According to PBE, CaMgC4 in Cm has a bulk modulus K of 57 GPa.
At the PBE level, a (0 1 0) slab of monoclinic SnGeO₄ in No. 14 (film thickness 7.4 Å) (remark: doubtful: it includes the strain energy of another functional's geometry) shows a surface formation energy of 1.24 J/m^2.